Simulation summary

Formula, Space group, Case, Functional, Remark, Result
amorphous In-Ga-Zn-O (In:Ga:Zn = 4:1:1), -, "O atom (bonded to 3 In; 3.77 Å from the defect) at interstitial H (charge -1; as H on metal; nearest metals In at 1.9 Å, In at 2.1 Å, In at 2.9 Å, In at 3.0 Å and Zn at 3.4 Å)", HSE06 on r2SCAN geometries, such values missed their lab check; a learned potential made the glass; usually not the lowest form at this charge, C_Q(¹⁷O) 4.19 MHz
one extra H2O molecule (intact or dissociated into two OH groups) in amorphous In-Ga-Zn-O (In:Ga:Zn = 1:2:1), -, "at a site beside a void where it rests at charge 0 as two hydroxyls, with O bonded to Ga at 1.88 Å, Ga at 1.90 Å, and O bonded to Ga at 1.98 Å, Ga at 2.00 Å, Fermi level at the conduction band minimum, against water vapour", HSE06 (relaxed in HSE06), "a learned potential made the glass; not checked against measurements, and a related check on crystals missed; without dispersion; one site in one model", defect formation energy E^f[X^q] for q = 0 -1.11 eV
surface reaction CHC(O)CHCO(ads) + O(ads) → CC(O)CHCO(ads) + OH(ads) on Ru(10-11), -, -, harmonic transition-state theory on rev-vdW-DF2, this method missed its lab check on barriers, "lg(kf/s⁻¹) at 200 °C, site-normalised, unit coverages -2.8; lg(kf/s⁻¹) at 300 °C, site-normalised, unit coverages 0.0; lg(kf/s⁻¹) at 400 °C, site-normalised, unit coverages 1.9; log₁₀(k_−1/s⁻¹), reverse step, per site with θ = 1 for each reacting adsorbate, T = 300 °C 1.4"
gas-phase reaction Ru(C6H6)(cod) → Ru(cod) + C6H6, -, "cod: 1,5-cyclooctadiene", PBE0-D3(BJ), -, "shortest Ru–C bond distance to the departing ligand in the reactant 2.185 Å; longest Ru-C contact to the leaving ligand before dissociation, in the reactant 2.249 Å; total Wiberg-Mayer bond order to the leaving ligand 1.70; Bader fragment charge of the leaving ligand before dissociation -0.17 e; bond snapping energy (electronic, unrelaxed fragments) 285 kJ mol⁻¹"
Σ43 (335)[1-10] symmetric tilt grain boundary in diamond-cubic Ge, -, -, PBEsol, not checked against measurements; may depend on the cell's size, grain boundary formation energy 0.285 J/m2
gas-phase formation of Ti(C2H5)I3 and Al(C2H5)2I from TiI4 and Al(C2H5)3 via ligand exchange, -, -, ωB97X-D3(BJ), -, "length of the first reactant's titanium–iodine bond undergoing reaction 2.49 Å; Ti-I Mayer BO (reacting bond, reactant 1) 1.33; Ti partial charge in the first reactant (Hirshfeld scheme) 0.17 e; internuclear distance of the reacting Al–C bond in the second reactant 1.96 Å; second-reactant Mayer bond order for the Al–C bond that undergoes reaction 1.03; aluminum partial charge in reactant 2 (Hirshfeld scheme) 0.57 e"
amorphous In-Ga-Zn-O (In:Ga:Zn = 10:1:1), -, "H atom (of a hydroxyl; nearest O at 0.974 and 2.41 Å; its O has In at 2.29 Å (which has 6 O), In at 2.34 Å (6 O), In at 2.43 Å (6 O)) at interstitial H (charge +1; as a hydroxyl; nearest metals In at 2.6 Å, In at 2.7 Å, In at 2.7 Å, Ga at 2.9 Å and In at 3.0 Å)", HSE06 on r2SCAN geometries, "such values missed their lab check, which had only other elements; a learned potential made the glass", ²H quadrupole coupling C_Q (eQV_zz/h) 0.276 MHz; quadrupolar asymmetry 0.05
OH-terminated 4H-SiC(0001) (one OH per surface Si atom), -, "surface O atom (bonded to Si, and to Hf of the adsorbate; level with the adsorbate-free surface's top heavy atom) beside the adsorbed product of the step O-H* + HfCl4 → O-HfCl3* + HCl, surface coverage 1.02 nm⁻²", r2SCAN on r2SCAN+rVV10 geometries, an idealized termination; the product may have lower forms, "atoms-in-molecules (AIM) charge on O in the ground state -1.44 e; Bader charge on core-ionised O, counting the hole's positive charge -0.85 e"
baddeleyite-type HfO2, -, "interstitial N atom, charge +2, C1 symmetry, local vibrational mode: the 2nd highest of 2, an asymmetric O-N-O stretch", r2SCAN, -, "KE(defect N)/KE(mode) 0.61; modal KE fraction (O neighbour, 1.38 Å from defect N) 0.19; modal KE fraction (O neighbour, 1.36 Å from defect N) 0.13"
amorphous SiO2 (densified), -, "one Kr atom, at rest in the lowest-energy site of one cell, centered 2.42 Å from the nearest atom of the pristine glass, shortest contact Kr–O 2.82 Å", r2SCAN+rVV10, the glass is a bond-switching model, Kr Bader charge 0.02 e; greatest distance moved by any atom of the glass 0.41 Å; strain energy stored in the glass 0.28 eV
amorphous In-Ga-Zn-O (In:Ga:Zn = 3:1:2), -, "O atom (bonded to 2 In and 1 Ga at 1.87 to 2.23 Å), defect-free quenched configuration #3", r2SCAN with semicore states, such values missed their lab check; a learned potential made the glass, C_Q(¹⁷O) 5.13 MHz
reduced-density amorphous InGaZnO4 (ρ = 4.75 g cm⁻³), -, "In atom (bonded to 6 O; to 5 O without the defect; 2.57 Å from the defect) at interstitial H (charge +1; as a hydroxyl; nearest metals In at 2.6 Å, In at 2.6 Å, Ga at 2.8 Å, Zn at 3.4 Å and In at 3.5 Å)", LAK on r2SCAN geometries, "such values missed their lab check, which had only other elements; a learned potential made the glass", ¹¹⁵In quadrupolar coupling constant C_Q 146 MHz
the transition state of the gas-phase ligand exchange IrF6 + SiH2I2 → IrF5I + SiH2FI, -, "quartet path, step 2 of 2", ωB97X-D3(BJ), -, magnitude of the imaginary vibrational frequency 100 cm⁻¹; total Hirshfeld charge of the reactant 1 fragment -0.24 e; Nα − Nβ on the first reactant fragment 2.07
the reaction Ti(N(CH3)2)Cl* → TiCl* + N(CH3)2* on Si-terminated C49-TiSi2(021) (axes a < c < b), -, -, RPBE//rev-vdW-DF2, the top lies below the separated reactants or products, "ETS − EIS, with the adsorbed reactant as initial state -0.02 eV"
diamond cubic Si, #227, "substitutional Te atom next to an interstitial C atom, charge +2, C1 symmetry, local vibrational mode: the 3rd highest of 5, mostly of atoms other than the defect's C", r2SCAN, -, harmonic vibrational frequency shift on substituting ¹³C for the defect's ¹²C -1.7 cm⁻¹
c-BP, -, "substitutional O impurity at the P site, defect charge +1, carrier-phonon scattering not included", PBEsol (partly with r2SCAN force constants) + T-matrix and Boltzmann transport, the same calculation in r2SCAN missed its lab check on dopants that give free carriers, defect concentration at which κ_latt(300 K) is 10% below its defect-free value 4.5e+18 per cm³; defect concentration at which κ_latt(300 K) is 50% below its defect-free value 6.2e+19 per cm³
the gas-phase reaction InCl2(NiPr2) → InCl2 + NiPr2, -, -, PBE0-D3(BJ), not checked against measurements, "bond dissociation energy at 298 K (as an enthalpy) 220.1 kJ mol⁻¹; ΔrS(298 K, 1 bar) 189 J/(mol K)"
the aqueous half-reaction [VOF(H2O)4]⁺ + H⁺ + e⁻ ⇌ [VF(OH)(H2O)4]⁺, -, -, PBE0-D3(BJ)/SMD//B3LYP-D4 with 12 explicit outer waters, the method's mean absolute error on like measurements is 0.19 V, standard electrode potential vs SHE 0.59 V
Ag substituting for Ni at the Σ3 (112)[1-10] symmetric tilt grain boundary in CsCl-type NiAl, -, segregant areal density 1.24 nm^-2, LAK + Landauer transport, the same calculation in r2SCAN missed its lab check on pure metals' clean boundaries; may not be converged, RA_doped − RA_clean 0.005 fΩ m²; specific resistance 0.311 fΩ m²; mean probability of electron backscattering at the interface 24.5 %; Landauer conductance per unit area 0.7889 ×10¹⁵ S/m²
(110) CuCl, -, "reaction Cu* + Cl* + 2 CNCH3(g) → Cu vacancy + CuCl(CNCH3)2(g) at a top Cu atom (originally bonded to 3 Cl), surface unit cell of 1.60 nm²", RPBE//r2SCAN+rVV10, "not checked against measurements; the whole slab distorted, so it may not be the real surface", overall ΔE per removed atom -1.03 eV
"Si dangling bond (back-bonded to one Ge, one O and one Si) with added S near the interface between HfO2/SiO2 and Si0.75Ge0.25(001) strained to the Si lattice", -, "depth 0.6 Å in Si0.75Ge0.25 from interface 1, upper Si0.75Ge0.25(001)/SiO2 interface", HSE06, "one site in one model; the site was built around H, so may be tight; a lower structure may be missing; the passivant also bonds to other atoms; the defect moves or rebonds away from this site; not checked against measurements", "binding energy Eb referenced to an isolated S atom, positive for a bound state, with the defect charge unchanged at +1 3.56 eV; S binding energy Eb (free-atom reference, EF at the Si0.75Ge0.25 VBM, positive = bound) 3.56 eV"
the gas-phase ion-pair formation e⁻ + Si(iPr)Cl2 → SiCl2⁻ + iPr⁺ + e⁻, -, -, ωB97M-V//ωB97X-D3(BJ), not checked against measurements, thermodynamic threshold (T = 0 K) 7.78 eV
monoclinic (P21/c) Hf0.5Zr0.5O2 with La on 6.25% of the cation sites and compensating vacancies on 1.56% of the O sites, -, "clamped to the polar phase's (111) plane at +3% biaxial strain, in its own lowest orientation, one quasi-random Hf15Zr15La2O63 cell", PBEsol, not checked against measurements, energy relative to the polar o-phase (Pca2_1) film -40.5 meV per formula unit
atomic O adsorbate on the Ta(110) slab, -, "1.6 × 10¹⁴ O atoms/cm², lowest-energy position", rev-vdW-DF2, -, height h of O above the top atoms of the bare surface 1.13 Å; distance between O and the closest Ta atom 2.05 Å; O Bader charge -1.20 e